First-principles data

Formula, Space group, Case, Theory, V/N [Å^3/atom]
TeBr2, P42/mnm, at 4 GPa, PET-OMAD-S+D3(BJ) (machine-learned potential), 29.0
MgSnSSe, "P-6m2, No. 187", -, rev-vdW-DF2, 31.2